First-principles data

r2SCAN gives CuRhF₆ (R3̄) a DOS effective mass md* of the conduction band of 8.4 m_0, a NC (300 K) of 6.1e+20 cm^-3, a separation between the lowest conduction band and the next one of the same spin of 0.00 eV, a ΔE from CBM to opposite-spin CBM of 2.10 eV, a hole effective mass of 2.1 m_0 and a hole density-of-states effective mass of 5.3 m_0.

r2SCAN gives LaHoS₃ (P2₁/m) a DOS effective mass md* of the conduction band of 0.49 m_0, a NC (300 K) of 8.7e+18 cm^-3, an energy difference between the first and second conduction bands of 0.16 eV, a hole effective mass of 0.80 m_0, a hole density-of-states effective mass of 0.79 m_0 and an effective density of states for holes at T = 300 K of 1.8e+19 cm^-3.

r2SCAN+rVV10 predicts that MgHg₂Te₃ (Cc) has a DOS effective mass md* of the conduction band of 0.072 m_0, a NC (300 K) of 4.8e+17 cm^-3, an energy difference between the first and second conduction bands of 0.85 eV, a hole effective mass of 0.62 m_0, a hole density-of-states effective mass of 1.4 m_0 and an effective density of states for holes at T = 300 K of 4.3e+19 cm^-3.

r2SCAN+U gives SrMg14FeO16 (Pmmm) a DOS effective mass md* of the conduction band of 0.36 m_0, a NC (300 K) of 5.4e+18 cm^-3, a separation between the lowest conduction band and the next one of the same spin of 0.73 eV, a hole effective mass of 28 m_0, a hole density-of-states effective mass of 12 m_0 and an effective density of states for holes at T = 300 K of 1e+21 cm^-3.